Simulation summary

At the DFT (r2SCAN) level, a Si vacancy with added 3 H near the interface of SiO2 on 4H-SiC(11-20) (depth 2.3 Å in 4H-SiC, interface 1) (remark: one site in one model; this method missed its lab check) shows a C–H interatomic distance, q = -1 of 1.084 Å, a harmonic wavenumber of the C-H stretching vibration for charge state -1 of 3159 cm⁻¹, an anharmonic ν(C-H), q = -1 of 3041 cm⁻¹, a harmonic C–²H stretching frequency, charge state -1 of 2320 cm⁻¹ and an anharmonic C-D stretch wavenumber at charge state -1 of 2256 cm⁻¹.